First-principles data

Crystal & Symmetry & Case & Method & Surface energy γ [J/m²] \\
\hline
RbYTeSe & R3m & (10-17) surface & r²SCAN & 0.4 \\